cleavage of N2H4* into NH2NH* and H* on the (0001) face of ruthenium predosed with 3.1 Me-amd per square nanometre, 1.59 nm² cell, Me-amd: N,N'-dimethylacetamidinate by r2SCAN+rVV10//rev-vdW-DF2 (remark: the same calculation in rev-vdW-DF2 missed its lab check on clean surfaces' barriers; any barrier to entering the layer is left out) -> transition-state energy relative to the gas-phase reactant -0.04 eV
H2O* → OH* + H* on acac-precovered Rh(111) (1.9 acac/nm²), 1.57 nm² cell, acac: acetylacetonate by optB88-vdW//rev-vdW-DF2 (remark: the same calculation in rev-vdW-DF2 missed its lab check on clean surfaces' barriers; any barrier to entering the layer is left out) -> transition-state energy relative to the gas-phase reactant 0.21 eV